First-principles data

formula & symmetry & theory & result & expt. \\
\hline
marcasite-type FeSe2 & Pnnm & PET-OMAD-S (machine-learned potential) & Hill shear modulus 90.53 GPa; VRH Young's modulus 219.3 GPa; ν_VRH 0.211; v_L (polycrystal) 5.763 km/s; shear sound speed (polycrystalline) 3.486 km/s; Debye temperature (elastic) 456.4 K & Debye temperature = 366 K (calorimetric, near 0 K, from T^3 law) \\
Hg₄STeSe₂ & Cm & SG4 & Hill shear modulus 12.70 GPa; VRH Young's modulus 34.85 GPa; maximum zone-centre phonon frequency ω_max of the modelled cell 243.0 cm-1; ν_VRH 0.372; v_L (polycrystal) 2.805 km/s; shear sound speed (polycrystalline) 1.267 km/s & - \\